r²SCAN predicts that an O atom (of a hydroxyl; neighbours Zn at 1.99 Å (which has 4 O), In at 2.18 Å (6 O), Zn at 2.31 Å (5 O); H at 0.978 Å; 0.98 Å from the defect) at interstitial H (charge +1; as a hydroxyl; nearest metals Zn at 2.3 Å, In at 2.5 Å, Zn at 2.6 Å, Ga at 2.6 Å and Zn at 2.8 Å) in amorphous form of InGaZnO₄ (remark: not checked against measurements; a learned potential made the glass; without the cell's charged background, about 0.2 eV higher per unit of positive charge; with the core hole its sign may differ) has an O 1s BE shift (initial state only) vs. mean O BE of the defect-free film of 0.62 eV and a ΔE_B(O 1s, initial state) with respect to the same site in the defect-free cell of 0.70 eV.